DFT results

DFT-r2SCAN gives shear displacement of 1/2[110] across the (001) slip plane in cubic gallium arsenide [F-43m, no. 216] (between atomic planes 1.42 Å apart) a Burgers vector magnitude of the slip of 4.008 Å.
DFT-r2SCAN predicts that shear displacement of 1/3[2-1-10] across the (01-10) slip plane in hexagonal vanadium aluminum carbide [P63/mmc, no. 194] (between atomic planes 0.83 Å apart) has a Burgers vector magnitude of the slip of 2.886 Å.
DFT-r2SCAN gives slip by 1/3[-12-10] on (10-10) in Os [P63/mmc] (under 3% compressive strain along the plane's normal, counting the work against that constant stress) a Burgers vector magnitude of the slip of 2.738 Å.
DFT-r2SCAN predicts that slip by 1/2[1-10] on (111) in Ge [Fd-3m] (in the shuffle set, under 2% compressive biaxial strain in the plane) has a Burgers vector magnitude of the slip of 3.934 Å.
DFT-r2SCAN gives shear displacement of 1/2[110] across the (001) slip plane in cubic Ni3Ga [Pm-3m, no. 221] (between atomic planes 1.77 Å apart) a Burgers vector magnitude of the slip of 2.500 Å.
DFT-r2SCAN predicts that slip by 1/2[1-10] on (111) in C [Fd-3m] (in the shuffle set, under 2% compressive biaxial strain in the plane) has a Burgers vector magnitude of the slip of 2.467 Å.
DFT-r2SCAN gives shear displacement of 1/2[1-11] across the (110) slip plane in cubic nickel monoaluminide [Pm-3m, no. 221] (under 2% compressive biaxial strain in the plane) a Burgers vector magnitude of the slip of 2.431 Å.
DFT-r2SCAN predicts that slip by 1/2[1-10] on (111) in AlSb [F-43m] (in the shuffle set, under 3% compressive strain along the plane's normal, counting the work against that constant stress) has a Burgers vector magnitude of the slip of 4.368 Å.
DFT-r2SCAN gives slip by 1/3[1-100] on (0001) in InN [P63mc] (in the glide set, under 2% tensile biaxial strain in the plane) a Burgers vector magnitude of the slip of 2.089 Å.
DFT-r2SCAN gives slip by [0001] on (01-10) in TiSi2 [P6222] (between atomic planes 0.66 Å apart) a Burgers vector magnitude of the slip of 6.559 Å.
DFT-r2SCAN predicts that glide by [001] on the (010) slip plane of orthorhombic nickel monosilicide [Pnma, no. 62] (between atomic planes 1.67 Å apart, axes b < a < c) has a Burgers vector magnitude of the slip of 5.570 Å.
DFT-r2SCAN gives glide by [001] on the (110) slip plane of cubic ruthenium monosilicide [Pm-3m, no. 221] a Burgers vector magnitude of the slip of 2.914 Å.